According to r2SCAN+rVV10, a Ga atom (bonded to 3 Cu of the surface) of reacted GaI3 (split into GaI (on Cu) and 2 × I (on Cu)) on Cu(111) (clean surface) (surface coverage 1.14 nm⁻²) (remark: other products may be lower) has a shortest adsorbate–surface Ga–Cu distance of 2.46 Å, a length of the longest bond from gallium to surface copper of 2.76 Å and a vertical position with respect to the top non-H surface atom prior to adsorption of 2.1 Å.